[r²SCAN] Tb(SO4)(OH) in #14: m* of holes at 20° from the a-axis = 6.6 m0, hole eff. mass (b direction) = 7.8 m0, mh* (20° from c*) = 12 m0
[r²SCAN] Zr2RuPt5 in #55: Zr–Ru nearest-neighbor distance = 2.77 Å, Zr–Pt nearest-neighbor distance = 2.78 Å, NN Pt–Pt separation = 2.81 Å
[r²SCAN] Sc2PtGe2 in #12: E_f = -1.02 eV per atom
[r²SCAN] Nb5MoMn4 in #123: ⟨ε2^inter⟩ (800–2500 nm) = 31